Simulation summary

## KLi2NiO2 in I4/mmm
HSE06 results
magnetic moment: 0.17 μ_B/atom

## Ir6NiGa5 (001) in Immm, slab thickness = 6.4 Å
PBEsol results
magnetic moment: 0.00 μ_B/atom

## Mg2Cr2O7 (110) in C2/m, slab thickness = 4.9 Å
LDA results
magnetic moment: 0.18 μ_B/atom

## CaVO3, (100) film, ~8 Å thick, outermost O replaced by S
r2SCAN results
magnetic moment: 0.20 μ_B/atom

## FePt2Ni in I-4m2, (100) surface, 7.4 Å film
AM05 results
magnetic moment: 1.12 μ_B/atom

## ZrFe4Ge2 in P42/mnm
HISS results
magnetic moment: 1.64 μ_B/atom

## CoNiCu6 in R3m
PBEsol results
magnetic moment: 0.26 μ_B/atom

## K4FeOsRu2O12 in R3m
GAM results
remark: doubtful
magnetic moment: 0.31 μ_B/atom

## CaMnCl4 in P2/m, sheet, 2-layer slab
HSE06 results
magnetic moment: 0.83 μ_B/atom

## UPO4Cl in Cmcm
HSE12s results
magnetic moment: 0.29 μ_B/atom

## Rb2MnI6 (111) in Fm-3m, slab thickness = 19.2 Å
r2SCAN+rVV10 results
magnetic moment: 0.33 μ_B/atom

## Ba3Fe2ZnO9 in P-3m1
vdW-DF2 results
magnetic moment: 0.41 μ_B/atom

## FeCoSi (10-10) in P-62m, slab thickness = 10.1 Å
r2SCAN results
magnetic moment: 1.20 μ_B/atom

## TiVRhGa (110) in F-43m, slab thickness = 10.8 Å
PBEsol results
magnetic moment: 0.65 μ_B/atom

## Fe2Si (10-10) in P-62m, slab thickness = 22.2 Å
PBEsol results
magnetic moment: 1.29 μ_B/atom

## MnS2 in R-3m, sheet, 1-layer
rVV10+SOC results
magnetic moment: 0.98 μ_B/atom

## EuPtGe3 (100) in I4mm, slab thickness = 8.9 Å
r2SCAN results
magnetic moment: 1.36 μ_B/atom

## Fe4Pt5Ni in P4/mmm
HISS results
remark: doubtful: the cells may be in different spin or electronic states, so their differences needn't come from the stated change
magnetic moment: 1.59 μ_B/atom

## CoNi3 (11-20) in P-6m2, slab thickness = 6.1 Å
r2SCAN results
magnetic moment: 1.06 μ_B/atom

## CrPd3Au in C2/c, (001) surface, 9.0 Å film
HSEsol results
remark: not the ground state
magnetic moment: 0.82 μ_B/atom

## MnSnSe4 in C2/m
LDA results
magnetic moment: 0.43 μ_B/atom

## IrF4 (100) in Fdd2, slab thickness = 7.0 Å
PBEsol results
magnetic moment: 0.47 μ_B/atom

## PtPdNi2 in R-3m, (11-20) surface, 6.7 Å film
PBEsol results
magnetic moment: 0.54 μ_B/atom

## NiF3 (11-20) in R-3, slab thickness = 12.0 Å
HSE06 results
magnetic moment: 0.25 μ_B/atom